First-principles data

amorphous HfO₂ with 6.7×10¹⁴ OH/cm², reaction O-H* + GaCl3 → O-GaCl2* + HCl at a full inhibitor layer of aniline (bound by aniline + OH* → C6H6N* + H2O; 4.2 per nm²), less one molecule per cell,, 1.19 nm² supercell, gas pressure 10 Pa; transition-state theory on HSE06-D3(BJ)//r2SCAN+rVV10 (remark: not checked against measurements; one patch of a glass that a learned potential made; with estimated vibrations); log10 of the net rate per site in s⁻¹, ignoring competing reactions (150 °C): 4.3; log10 of the net rate per site in s⁻¹, ignoring competing reactions (250 °C): 4.2; log10 of the net rate per site in s⁻¹, ignoring competing reactions (350 °C): 4.1